formula  symmetry  theory  remark  formation energy [eV/atom]
Cs2ZnGe3Te8  P2_12_12_1  BLYP  it relaxed far from the starting structure  -0.47